| Crystal | Symmetry | Case | Method | Remark | Result | expt. |
|---|---|---|---|---|---|---|
| InSbO₃ | R3m | (11-20)-oriented surface, 5.9 Å film | hybrid DFT (HSE06) | doubtful: the cells may differ in a second way, such as a distortion that only some of them made, so their differences needn't come from the stated change | ionization potential 7.36 eV | - |
| LaCoGe₃ (lanthanum cobalt germanide) | I4mm | (100)-oriented surface, 4.3 Å film | hybrid DFT (HSE06) | - | computed band-gap energy 0.00 eV | bulk LaCoGe3 (I4mm): band gap = 0 eV (a metal, no gap) |
| IrCu3 | P63/mmc | (10-10) surface, 4.5 Å film | optB88-vdW | - | D(E) averaged from about 0.2 eV below to about 0.2 eV above EF 0.839 states/eV per atom | - |
| HgAg₂SiS₂Se₂ | C2 | Sb at the Se position (SbSe), 1 in 8 | MACE-MPA-0 (machine-learned potential) | - | substitutional energy 1.05 eV | - |
| intermetallic CrFe₃Ir₄ | I4/mmm | - | PET-OMat-S (machine-learned potential) | - | volume 12.6 Å3/atom | - |
| KH₂MnPO₅ | Pmn2₁ | (100)-oriented surface, 8.5 Å film | PBEsol+DMFT | not the ground state | largest long-lived d-shell local moment in the paramagnetic state 4.863 Bohr magnetons; largest instantaneous d-electron local moment 4.876 Bohr magnetons | - |
| GeC | P42/mnm | - | DFT (r2SCAN) | doubtful | elastic constant C11 320.7 GPa; isotropic Poisson ratio (VRH) 0.201; longitudinal wave velocity of the polycrystalline aggregate 7.858 km/s | - |
| Cu₂GaAlSe₄ (copper gallium aluminum selenide) | I-42m | Br at the Se position (BrSe), 1 in 16 | DFT (r2SCAN) | doubtful | M_tot per cell 0.460 Bohr magnetons; largest local magnetic moment (spin contribution) 0.115 Bohr magnetons | - |
| intermetallic Ag₅Al | P4/mmm | neutral Al self-interstitial (Alᵢ), 24-atom cell, Ag-rich | AM05 | doubtful: it includes the strain energy of another functional's geometry | formation energy 2.44 eV | - |
| SrSnO₃ (strontium tin oxide) | Imma | Ge at the Sn position (GeSn), 1 in 6 | WC | doubtful: it includes the strain energy of another functional's geometry | substitutional energy 0.18 eV | - |
| intermetallic MnNi₅ | - | (10-10)-oriented slab, about 7 Å thick ({11-20} on the underlying hexagonal axes), with Pt for the outermost Ni | HISS | - | D(E) averaged from about 0.2 eV below to about 0.2 eV above EF 0.206 states/eV per atom; spin polarisation near the Fermi level -8.32 %; largest local magnetic moment (spin contribution) 4.176 Bohr magnetons | - |
| Ir₂MnTe₆ (iridium manganese telluride) | C2/m | (010)-oriented surface, 7.9 Å film | DFT (r2SCAN) | - | surface energy σ 0.79 J/m^2 | - |
| Cu₃SbS₄ | Pmn2₁ | - | SOGGA11 | - | D(E) averaged from about 0.4 eV below to about 0.4 eV above EF 0.268 states/eV per atom | - |
| Sc₅TeSe₅ | P-1 | neutral missing Se atom (VSe) (site 2 of 3), 33-atom cell | DFT (r2SCAN) | - | D(E) averaged from about 0.4 eV below to about 0.4 eV above EF 0.474 states/eV per atom | - |
| intermetallic PdAl₅ | I4/mcm | neutral interstitial N (Nᵢ), 48-atom cell | AM05 | - | D(E) averaged from about 0.4 eV below to about 0.4 eV above EF 0.268 states/eV per atom | - |
| SrRuP2O8 | C2/m | Si substituting for P, 1 in 6 | r2SCAN+D3(BJ)-ATM | - | M_tot per cell 7 Bohr magnetons; largest local magnetic moment (spin contribution) 1.425 Bohr magnetons | - |